Simulation summary

crystal & space group & case & method & remark & result \\
\hline
the gas-phase dissociative ionization e⁻ + Ti(OEt)2 → Ti(OEt) + OEt⁺ (rearranged) + 2 e⁻ & - & - & CCSD(T)//ωB97X-D3(BJ) & not checked against measurements; a ground state's spin is unsure & thermochemical threshold energy at 0 K 11.59 eV \\
gaseous Me2CO & - & name: acetone & G0W0@ωB97X-D3(BJ)//ωB97X-D3(BJ) & not checked against measurements & binding energy of occupied level 10 (counted from the highest, with levels of like energy grouped) 23.4 eV; binding energy of occupied level 11 (counted from the highest, with levels of like energy grouped) 24.9 eV; binding energy of occupied level 12 (counted from the highest, with levels of like energy grouped) 32.1 eV \\
protonolysis reaction WO(CH$_{3}$O)$_{3}$Cl(g) + CH$_{3}$OH(g) → WO(CH$_{3}$O)$_{4}$(g) + HCl(g) & - & - & transition-state theory with Eckart tunneling on ωB97M-V//ωB97X-D3(BJ) & this method missed its lab check on rates & log10 of the reaction probability per collision (100 °C, high-pressure limit) -5.8; log10 of the reaction probability per collision (200 °C, high-pressure limit) -5.8; log10 of the reaction probability per collision (300 °C, high-pressure limit) -5.9; log10 of the reaction probability per collision (400 °C, high-pressure limit) -5.8 \\
Pd$_{2}$Al$_{3}$ & P-3m1, No. 164 & isolated [2-1-10] nanowire with a diameter of 0.76 nm, made, 12 atoms per repeat, as Al7Pd5, 300 K, current along the wire & PBEsol on rescaled r2SCAN geometries & not checked against measurements; partly reconstructed from the ideal cut & ballistic conductance (Fermi level shifted by -0.2 eV) 2.66 G₀; ballistic conductance (Fermi level shifted by -0.1 eV) 2.26 G₀; ballistic conductance (Fermi level shifted by +0.1 eV) 3.30 G₀; ballistic conductance (Fermi level shifted by +0.2 eV) 3.14 G₀ \\
Rh & Fm-3m, No. 225 & cleavage fracture on a (111) plane decorated with Cr_Rh substitutional defects, 4.0 Cr per nm² or 1 per 4 primitive cells of the plane, neutral cell, cut between atomic planes 2.19 Å apart & r2SCAN meta-GGA & r2SCAN probably overstates the clean faces' magnetism & rigid separation energy (at a rigid opening of 0.25 Å) 0.434 J/m²; rigid separation energy (at a rigid opening of 0.45 Å) 1.079 J/m²; rigid separation energy (at a rigid opening of 0.65 Å) 1.751 J/m²; rigid separation energy (at a rigid opening of 0.9 Å) 2.498 J/m²; rigid separation energy (at a rigid opening of 1.4 Å) 3.547 J/m²; rigid separation energy (at a rigid opening of 2.2 Å) 4.302 J/m² \\
ZrO$_{2}$ & Pca2$_{1}$, No. 29 & Co$_\text{i}$ defect & HSE06 hybrid DFT & a lower state may be missing; a charge may not be stable; a further charge may be stable; this method missed its lab check & lowest stable charge -3 e \\
bare TiN(100) surface & - & surface Ti atom (bonded to 5 N, and to Cl of the adsorbate; level with the adsorbate-free surface's top heavy atom; one of 4 alike) beside intact adsorbed GeCl4, coverage 0.86 per nm² & PBEsol ΔSCF on r2SCAN+rVV10 geometries & its lab check passed, but had no case like this; partly dissociated, with a bond stretched by over 18% & core-level Ti 2p3/2 binding-energy shift (relative to the substrate's own line) 0.23 eV \\
NbN & P-6m2 & Bi migration by the vacancy mechanism, on N's site, paired with a vacancy of N & optB86b-vdW on r2SCAN geometries & not checked against measurements; an upper bound; activation energies built on it missed their lab check & migration barrier (within the (001) plane) 3.82 eV; upper bound on the migration barrier (in all three dimensions) 4.64 eV; top of the highest hop in which the guest moves (above the lowest guest-vacancy pair) 3.15 eV \\
wurtzite Al$_{0.75}$Sc$_{0.25}$N:O with 6.25% anion-site substitution and 2.08% of cation sites vacant for charge compensation & - & (0001) film at +1% biaxial strain, one quasi-random Al35Sc12N45O3 cell, uniform polarization reversal through the layered hexagonal structure & r2SCAN meta-GGA & - & spontaneous polarization (half the charge switched along c) 107.4 μC/cm² \\
surface reaction MoBr$_{4}$(ads) + H(ads) → MoBr$_{3}$(ads) + HBr(ads) on Si-terminated hexagonal MoSi$_{2}$(10-11) & - & - & rev-vdW-DF2 & this method puts whole depositions too far uphill; the surface itself rearranges & reaction energy (each species adsorbed separately) 1.06 eV \\
HBr-mediated Al–As bond scission in the AlAs model cluster Al(OH)$_{2}$(H$_{2}$O)-AsH$_{2}$ in water & - & 3 further explicit waters, etchant at 1 mol/L, its parts already together, direct path with no adduct & ωB97M-V/SMD//B3LYP-D4 & this method missed its lab check; the metal has fewer neighbors than in many solids, so may react far more easily than its film; the metal may hold too few waters; ωB97M-V's barriers on metals are below measured ones & gas-phase electronic part of the Gibbs energy barrier at 25 °C 88.6 kJ/mol; continuum solvation part of the Gibbs energy barrier at 25 °C -21.3 kJ/mol; zero-point part of the Gibbs energy barrier at 25 °C -16.5 kJ/mol; thermal enthalpy part of the Gibbs energy barrier at 25 °C -2.0 kJ/mol; entropic (-TΔS) part of the Gibbs energy barrier at 25 °C 3.5 kJ/mol \\
transition state of the first step in aqueous-phase Ga-N cleavage of the GaN model compound Ga(NH$_{2}$)$_{2}$(NH$_{3}$)-NHGa(NH$_{2}$)$_{2}$(NH$_{3}$) by HF plus H$_{3}$O⁺ & - & 3 further explicit waters, etchant at 1 mol/L, its parts already together, a path on which the metal first binds the new group; at this point: Ga-F forms & ωB97M-V/SMD//B3LYP-D4 & - & Ga-N Wiberg bond order (bond to the leaving group) 0.56; intrinsic atomic orbital charge on the central Ga 1.25 e; intrinsic atomic orbital charge on the leaving N -0.92 e; Ga-F Wiberg bond order (forming bond) 0.10 \\
bare Cu(111) slab & - & C atom (in C6H14N; bonded to 3 H and C; one of 4 alike) of the adsorbed product of the step SiH3(NiPr2) → SiH3* + NiPr2*, coverage 1.14 per nm² & r2SCAN+rVV10 & the product may have lower forms & shortest bond length C-H 1.09 Å; longest bond length C-H 1.10 Å; bond length C-C 1.53 Å; height above the adsorbate-free surface's top heavy atom 3.1 Å \\
gaseous MoCl5(thf) & - & name: pentachloro(tetrahydrofuran)molybdenum & binary-encounter-Bethe (BEB) theory on G0W0 levels//ωB97X-D3(BJ) & not checked against measurements & total electron-impact ionization cross section at 10 eV 0.0652 Å²; total electron-impact ionization cross section at 12 eV 1.17 Å²; total electron-impact ionization cross section at 15 eV 5.47 Å²; total electron-impact ionization cross section at 20 eV 13.7 Å²; total electron-impact ionization cross section at 30 eV 24.9 Å²; total electron-impact ionization cross section at 50 eV 33.7 Å² \\
bare (-111) surface of monoclinic HfO$_{2}$ & - & Si atom (in Cl3Si; bonded to 3 Cl, and to Hf of the surface) of the adsorbed product of the step SiCl3* → SiCl2* + Cl* (earlier: Si2Cl6 dissociates at its bond to SiCl3; SiCl3 = trichlorosilyl), coverage 0.76 per nm² & PBEsol ΔSCF on r2SCAN+rVV10 geometries & not checked against measurements; the product may have lower forms & core-level Si 2p3/2 binding-energy shift (relative to Si bonded to 3 Cl and Si in gaseous Si2Cl6) -2.28 eV \\
wurtzite ZnO & P63mc & Pt on Zn's site, net spin 1 μB at charge +1 and 0 μB at charge 0 & r2SCAN meta-GGA & the spin is unsure & mass-weighted displacement ΔQ between the charge states (+1/0) 3.34 amu^½ Å; largest displacement of an atom between the charge states (+1/0) 0.32 Å \\